DFT results

compound & symmetry & case & theory & remark & electron affinity [eV] \\
\hline
(011)-oriented SrMnSe2O6 surface & P2_1/c & top layer O, then Mn, from the bulk band edges & r2SCAN+U & - & 1.88 \\
(14-50)-oriented ReTm6O12 surface & R-3 & top layer Tm2O2 (out of Tm6ReO8), then 2 O, Tm4ReO6 (out of Tm6ReO8) and 2 O, from the bulk band edges & HSE06 & 4f levels left out & 1.55 \\
(010)-oriented Ag2VO8P2 surface & P2_1/c & top layer O, then Ag, from the bulk band edges & r2SCAN+U & - & 4.20 \\
(001)-oriented Nb2PS10 surface & P2_12_12 & top layer S, then 2 S, from the bulk band edges & r2SCAN+rVV10 & - & 3.73 \\